Computed values

ZnCoSc in P31m, trigonal, Hᵢ (q = 0), 27-site supercell, all Δμ = 0 relative to the elemental phases by optPBE-vdW (remark: doubtful: it includes the strain energy of another functional's geometry) → ΔEf -0.4 eV
YSrBS₄ in P2₁/m, monoclinic, S(B) (q = 0), 28-site supercell, all Δμ = 0 relative to the elemental phases by PET-OMat-S+D3(BJ) (machine-learned potential) → ΔEf 3.4 eV
La₄Ge₃ in I4̄3d, cubic, V(Ge) (q = 0), 28-atom cell, Ge-rich growth conditions by r2SCAN → ΔEf 2.9 eV
tantalum disilicide (TaSi₂) in P3₂12, trigonal, Mn(Ta), substitution level 1/9 by r²SCAN+rVV10 → DOS within ~0.4 eV of EF 0.286 states/eV per atom
Al₂In₄P₅Sb in P1, triclinic, V(In) (q = 0) (site 3 of 4), 48-site supercell, all Δμ = 0 relative to the elemental phases by PET-OMAD-S (machine-learned potential) → ΔEf 3.7 eV
RbClF in I4/mmm, (100) surface, 7.9 Å film by SevenNet-l3i5 (machine-learned potential) → γ_surf 0.3 J/m²
MgCdZnTe3 in Imm2, (010) surface, 8.9 Å film by mTASK → E_vac − E_CBM 2.5 eV
Ag4Cd8Tl4S15Cl in Cm by r²SCAN+D4 (remark: doubtful) → largest local magnetic moment (spin contribution) 0.021 μ_B
AlZr₃C₂ MAX phase, Mn(Zr) (6-fold site), substitution level 1/18 by r2SCAN → DOS within ~0.4 eV of EF 0.296 states/eV per atom
Al₂InN₃ in R3, rhombohedral by HSE06 → calculated largest energy gap near the Fermi level 3.201 eV, calculated E_LUMO − E_HOMO 3.201 eV
AgMg₃Ba₄ in P4/mmm, tetragonal, In(Mg) (14-fold site), substitution level 1/12 by HSE06 (remark: doubtful) → substitution energy -0.9 eV
SrTlSCl in R3m, neutral Cl vacancy, 28-atom cell by r²SCAN+rVV10 → net μ_spin per cell 1 μ_B, largest local magnetic moment (spin contribution) 0.031 μ_B
GaBa in P6₃/mmc, hexagonal by HSE06 (remark: doubtful: it includes the strain energy of another functional's geometry) → formation energy from the elements -0.3 eV per atom
In₃AuBa in Fmm2, orthorhombic by r2SCAN → a 6.782 Å, b-axis lattice constant 6.802 Å, c-axis length 12.08 Å, theoretical density 8.091 g/cm3, mean nearest-neighbour (NN) spacing 2.953 Å, average nearest-neighbor distance around Ba (CN = 16) 3.761 Å
Mn₂YB₂ in I4/mmm, tetragonal, C(B), substitution level 1/10 by PBEsol → DOS within ~0.4 eV of EF 0.740 states/eV per atom, spin polarization around the Fermi energy 22.45 %, net μ_spin per cell 9.751 μ_B, largest local magnetic moment (spin contribution) 1.073 μ_B
alpha-germanium telluride, Au(Ge), substitution level 1/16 by PBEsol (remark: doubtful) → substitution energy 0.4 eV
SnIn₂ZnSb₄ in I4̄2m, tetragonal by PBEsol → VRH shear modulus G 21.50 GPa, E_Hill 55.60 GPa, elastic stiffness coefficient c11 63.83 GPa, elastic stiffness coefficient c12 35.16 GPa, elastic stiffness coefficient c13 34.94 GPa, elastic stiffness coefficient c33 65.30 GPa
Ti₆NO (101̄1) in P3̄1c, trigonal, 8.0-Å-thick slab by r2SCAN → mean nearest-neighbour (NN) spacing 2.040 Å, geometric slab thickness excluding atomic radii 7.394 Å, shortest interatomic contact 1.960 Å
alpha-TeO2 in P41212, W substituting for Te, 1 in 8 by r2SCAN (remark: doubtful: differences from other cells or methods may come from unequal k-meshes, smearings or other settings) → largest local magnetic moment (spin contribution) 0.999 μ_B
WCo₂SiGe in Cmcm, orthorhombic by BEEF-vdW → B0 204 GPa
Heusler AlCo₂Nb in Fm3̄m, cubic, Pb(Co), substitution level 1/16 by SevenNet-0 (machine-learned potential) → substitution energy 2.6 eV
C15 RbBi2, K at the Rb position, dopant: K, 25% by r2SCAN (remark: doubtful: the k-mesh, or the interpolation on it, may be too coarse) → a 9.632 Å, avg. dopant–NN distance (16 neighbors) 3.997 Å, volumetric strain based on volume per atom 0.868 %
SnCuBa (100) in P4/nmm, tetragonal, 7.0-Å-thick slab by LDA (remark: doubtful: it includes the strain energy of another functional's geometry) → γ_surf 0.9 J/m²
TaNb2C2 in R-3m, (11-20) surface, 7.8 Å film by rev-vdW-DF2 → DOS within ~0.2 eV of EF 0.643 states/eV per atom